DFT results

r2SCAN with semicore states gives an O atom (bonded to 1 In, 1 Ga and 2 Zn at 1.92 to 2.22 Å) in In-Ga-Zn oxide (amorphous, 1:4:1 metal atomic ratio) (defect-free, melt-quenched sample 3) (remark: such values missed their lab check; a learned potential made the glass; the sign means little, as η is near 1) a ¹⁷O QCC (C_Q) of 1.97 MHz.
r2SCAN-D4/SMD//B3LYP-D4 predicts that aqueous Si-O scission with HF as the etching species (SiF3-OSi(OH)3 cluster for SiO2) (plus 2 explicit H2O, etchant conc. 1 M, proceeding associatively) (remark: this method missed its lab check) has a relative Gibbs energy of the post-reaction complex (25 °C, separated reactants as zero) of 7.1 kJ/mol.